Simulation summary

| formula | symmetry | theory | remark | mixing energy relative to Zn4SeS2Te and Cd4SeS2Te in the Cm structure [meV per atom] |
|---|---|---|---|---|
| ZnCd3SeS2Te | Cm | SOGGA | doubtful: it includes the strain energy of another functional's geometry | 25.37 |